AuIn4 (C2/m), +1.6% uniaxial strain along [010] by r2SCAN+rVV10 → calculated band gap Eg 0.0 eV
PdNi5Sn2 (Pmm2) by PET-OMat-S (machine-learned potential) → V/N 14 Å3/atom
ordered Ba₀.₅Sr₀.₅TiO₃ (#99) by rSCAN → average electron effective mass 0.63 m_0
indium(II) selenide, two-dimensional (2D) nanosheet, both in-plane lattice constants changed by +4.8% by vdW-DF-C09 → electron affinity 4.9 eV